Ge3S2Se in C2/c by PBEsol (remark: without LO-TO splitting) -> ω_max(Γ) 217 cm^-1
CaCuPtSi2 in I-4m2, +1.2% biaxial strain in the (001) plane by vdW-DF3-opt1 -> density of electronic states g(E) within roughly 0.2 eV on either side of the Fermi level 0.436 states/eV per atom, strain energy per atom 1.788 meV atom⁻¹, mean in-plane normal stress in the tension-positive convention 1.756 GPa
CoPd3 in P4/mmm, -1% biaxial strain in the (001) plane by PBEsol -> lowest q = 0 optical phonon frequency ν_opt (minus sign if imaginary) 113.2 cm^-1
BeCuAgSnTe4 in I-4 by HSE06 -> average volume per atom 28.6 A^3/atom
KBiHf2O6 in P4mm by r2SCAN (remark: doubtful) -> reciprocal of the direction-averaged inverse hole effective mass 1.998 m_e
Li3AsSe3S in Cm by PBEsol -> average volume per atom 22.4 A^3/atom
Ta3C2S in P63/mmc, on the lattice of Ta3B2S by PBEsol -> mean nearest-neighbour distance 2.297 Å, avg. NN distance at the C site (6 neighbors) 2.256 Å
2H-ScCuO2 in P63/mmc, +3.38% shear, axes [0001] and [11-20] by rigid-ion Morse (force field) -> strain energy per atom -0.416 meV atom⁻¹, shearing stress (τ) -0.302 GPa
ScRh3B2 in P6/mmm, using the YRh3B2 cell parameters by WC -> computed band-gap energy 0.00 eV
Nb2PbC in P63/mmc, using the Nb2GaC cell parameters by PBEsol+DMFT -> computed band-gap energy 0.00 eV
Bi3SbSe4Te2 in Cm by r2SCAN+D3(BJ) -> ΔH_f -0.34 eV/atom
NbAs in I41md, -1% biaxial strain parallel to (110) by vdW-DF3-opt2 -> strain energy per atom 4.651 meV atom⁻¹, mean in-plane normal stress in the tension-positive convention -4.028 GPa